trigonal Se (P3_121), +3% (0001) biaxial strain by r2SCAN+D3(BJ) (remark: without LO-TO splitting) -> highest Γ-point phonon frequency 243 cm^-1; vs experiment: unstrained Se (trigonal, P3121): highest zone-centre phonon = 29.5 meV (A1 mode, Raman)
YScGa2N4 (P2/m) by DFT (LDA) -> G_Hill 82.89 GPa, Hill-averaged Young's modulus 220.4 GPa
MoSe2, 2D sheet, +0.5% uniaxial strain along the shortest lattice vector by DFT-PBEsol -> strain energy 0.244 meV atom⁻¹, in-plane uniaxial stress (+ tensile, − compressive) 0.553 N/m
HfTiGe2 (Pmma) by LAK -> DOS within ~0.2 eV of E_F 0.431 states/eV per atom
beta-P4S5 by GLLB-SC (remark: doubtful) -> electron effective mass 0.91 m₀
Ti7C3N4 (I4mm) by LAK -> DOS within ~0.4 eV of E_F 0.319 states/eV per atom
hexagonal BN, ε_biax = -2.25% in the (0001) plane, all other strains zero by DFT (LDA) -> calculated bandgap 3.60 eV; vs experiment: unstrained BN (hexagonal, P63/mmc): band gap = 6.4 eV (approximate)
MnFePt2 (I-4m2), -1.5% [001] uniaxial strain, lateral dimensions fixed by RPBE -> magnetic moment per atom 0.13 μB/atom
SnGeO4 (Cmmm), ε_[100] = +1.6%, uniaxial by PET-MAD-S 1.6+D3(BJ) (machine-learned potential) -> atomic volume 10.7 Å3/atom
BaNi2P2 (I4/mmm), -1% biaxial strain in the (001) plane by DFT (LDA) -> DOS within ~0.2 eV of E_F 0.747 states/eV per atom
rock-salt AgCl, rock-salt (B1) input geometry by DFT-PBEsol -> ε(0) 12.2; vs experiment: static permittivity = 11.15 (298 K)
NbAu (P4/nmm) by DFT-PBEsol -> DOS within ~0.2 eV of E_F 0.644 states/eV per atom